{"formula": "a-In–Ga–Zn–O with cation ratio In:Ga:Zn = 3:1:1", "case": "In atom (neighbours O at 2.05, 2.08, 2.09 and 2.22 Å; H at 2.02 Å; nearest metal Zn at 3.15 Å; 2.02 Å from the defect) at an O vacancy holding one H (charge +1; as H on metal; the missing O was bonded to 4 In; nearest metals In at 2.1 Å, In at 2.3 Å, In at 2.3 Å, In at 2.5 Å and In at 3.1 Å)", "xc": "LAK ΔSCF on r2SCAN geometries", "remark": "not checked against measurements; a learned potential made the glass; without the cell's charged background, about 0.2 eV higher per unit of positive charge", "core-level In 3d binding-energy shift (relative to its element's mean in the defect-free film) [eV]": 0.15}
{"formula": "zinc blende InP", "case": "substitutional rhenium on the indium site, charge 0, atom: In with 4 P at 2.56 to 2.61 Å, 4.1 Å from the defect", "xc": "HSE06 ΔSCF on r2SCAN geometries", "remark": "such values missed their lab check, which had only other elements; one k-point can split like atoms by about 0.3 eV", "core-level In 3d binding-energy shift (relative to the perfect crystal) [eV]": -0.11}
{"formula": "amorphous Al2O3 on amorphous InGaZnO4", "case": "In atom (bonded to 5 O at 2.06 to 2.22 Å; 3.3 Å from the defect's centre; 1.3 Å into the amorphous InGaZnO4 from the interface) at an O vacancy with added S (charge +2; 0.7 Å into the amorphous InGaZnO4 from the interface) in a stack", "xc": "r2SCAN ΔSCF on HSE06 geometries", "remark": "atoms' shifts narrowly missed their lab check; one small model of the interface; includes a wider rearrangement of the stack; atoms move off their sites", "core-level In 3d binding-energy shift (relative to the same atom without the defect) [eV]": 0.12}
{"formula": "atomistic model 2 of the all-amorphous SiO2-on-InGaZnO4 stack", "case": "In atom (bonded to 1 H at 1.91 Å and 5 O at 2.08 to 2.37 Å; bonded to the added H; 2.6 Å into the amorphous InGaZnO4 from the interface) at an O vacancy with added H (charge +1; 1.0 Å into the amorphous InGaZnO4 from the interface) in a stack", "xc": "PBEsol ΔSCF on HSE06 geometries", "remark": "atoms' shifts narrowly missed their lab check; one small model of the interface; includes a wider rearrangement of the stack", "core-level In 3d binding-energy shift (relative to the mean line inside the amorphous InGaZnO4 without the defect) [eV]": 0.42, "initial-state part of the In 3d shift (relative to the mean line inside the amorphous InGaZnO4 without the defect) [eV]": 0.51, "final-state (screening) part of the In 3d shift (relative to the mean line inside the amorphous InGaZnO4 without the defect) [eV]": -0.09}